{"compound": "tetragonal lead dioxide", "space_group": "I4/m", "expt.": "PbO2 (β, P42/mnm): optical gap 1.7 eV", "method": "DFT-HSE06", "calculated band gap Eg [eV]": 1.4}
{"compound": "Ba2ZnSb2", "space_group": "Cmc21", "method": "HSEsol", "calculated band gap Eg [eV]": 0.7}
{"compound": "Ta2W2MoS10", "space_group": "Cm", "system": "sheet, 2 layers", "method": "HISS", "remark": "doubtful", "calculated band gap Eg [eV]": 0.3}
{"compound": "trigonal AuInBi", "space_group": "P3m1", "method": "WC", "calculated band gap Eg [eV]": 0.0}
{"compound": "orthorhombic Cu2GeSTe2", "space_group": "Imm2", "system": "(100)-oriented surface, 8.3 Å thick film", "method": "DFT-r2SCAN", "calculated band gap Eg [eV]": 0.0}
{"compound": "monoclinic PtPdTeSe3", "space_group": "Pc", "system": "(010)-oriented surface, 18.0 Å thick film", "method": "HSE12s", "calculated band gap Eg [eV]": 0.0}
{"compound": "trigonal TiPd7Cu4", "space_group": "P-3m1", "method": "DFT (LDA)", "calculated band gap Eg [eV]": 0.0}
{"compound": "tetragonal La4PdNi", "space_group": "P4/mcc", "system": "(101)-oriented surface, 9.5 Å thick film", "method": "DFT-PBEsol", "calculated band gap Eg [eV]": 0.0}
{"compound": "LaPdNiSb2", "space_group": "P4/nmm", "method": "DFT-PBEsol", "calculated band gap Eg [eV]": 0.0}
{"compound": "rhombohedral GeSi5", "space_group": "R32", "method": "DFT-HSE06", "calculated band gap Eg [eV]": 0.9}
{"compound": "tetragonal Cu2HgSiS4", "space_group": "I-42m", "system": "(100)-oriented surface, 13.5 Å thick film", "method": "DFT-PBEsol", "calculated band gap Eg [eV]": 0.0}
{"compound": "orthorhombic CoIn2", "space_group": "Fddd", "system": "(010)-oriented surface, 4.7 Å thick film", "method": "DFT-r2SCAN", "calculated band gap Eg [eV]": 0.0}